Formula; Symmetry; Case; Method; Energy relative to the unstrained cell [meV/atom]; Mean in-plane stress, positive in tension [GPa]
Sr6Ca2N4Se; R3m, #160; under biaxial strain of -0.8% in the (0001) plane; r²SCAN+D4; 0.846; -0.648